A surface Hf atom (bonded to 6 O, and to O of the adsorbate; 1.5 Å below the adsorbate-free surface's top heavy atom; one of 2 alike) beside intact adsorbed Hf(OiPr)4 on hydroxylated (-111) surface of monoclinic HfO2 with 2.3 terminal and 2.3 bridging OH groups per nm² (at a coverage of 0.57/nm²) was studied in r²SCAN+rVV10, where its shortest Hf–O bond equals 2.02 Å, its distance from Hf to its farthest bonded O neighbor equals 2.25 Å and its hafnium–oxygen bond distance to the adsorbate equals 2.14 Å.